Simulation summary

* Mn2Fe3Co2, (110) thin film, thickness: approx. 11 Å, indexing: ordered cell: HSE06 theoretical band gap 0.0 eV